DFT results

Task: estimate the GGA-PBEsol result for a S dopant on an O site (S_O) (site 1 of 4) in YIrO4 (P21/c) (sublattice concentration 1/32).
Answer: density of states within about 0.4 eV of the Fermi level 0.603 states/eV per atom

Task: estimate the HSE03 result for Fe substituting for Ti (6-fold site) in Ti4AlN3 (P63/mmc) (12.5% Fe) (remark: doubtful: the moment doesn't fit the electron count, so bands are partly filled on this k-mesh).
Answer: calculated gap between filled and empty levels 0.000 eV, net spin moment of the cell 4.5 μB and largest spin moment on one atom 3.718 μB

Task: estimate the optB88-vdW result for I substituting for Te in V3Te (Pm-3n) (1 in 8).
Answer: density of states within about 0.4 eV of the Fermi level 0.695 states/eV per atom

Q: What does vdW-DF3-opt2 give for the Y3RhAl3Sn2(10-10) surface (P-62m) (film 6.2 angstroms in thickness)?
A: The density of states within about 0.2 eV of the Fermi level is 0.769 states/eV per atom.

Task: estimate the HSE result for the Ru2CuO6(100) surface (P42/mnm) (film 9.0 angstroms in thickness) (remark: doubtful).
Answer: calculated band gap 0.21 eV

Q: What does GGA-PBEsol give for the (100) surface of Ag5Cu3 (C2/m) (4.5 Å film) (remark: doubtful)?
A: The density of states within about 0.2 eV of the Fermi level is 0.337 states/eV per atom.

Task: estimate the HSE result for the WSnS3Te(010) surface (Imm2) (film 8.7 angstroms in thickness).
Answer: calculated band gap 0.59 eV

Q: What does HSE give for Ti5V3C2N2 (Cm)?
A: The density of states within about 0.4 eV of the Fermi level is 0.401 states/eV per atom.

Task: estimate the sX-LDA result for Ga3AlBAs5 (Imm2).
Answer: calculated smallest direct gap 0.966 eV

Task: estimate the r²SCAN result for Y2ZrC3 (C2/m).
Answer: density of states within about 0.4 eV of the Fermi level 0.612 states/eV per atom

Task: estimate the GGA-PBEsol result for As substituting for Sb in ZnSiSb2 (I-42d) (1 in 32).
Answer: substitution energy -0.29 eV

Task: estimate the r2SCAN+SOC result for the Mg2CdS3(010) surface (Fdd2) (film 18.1 angstroms in thickness).
Answer: ionization potential 6.58 eV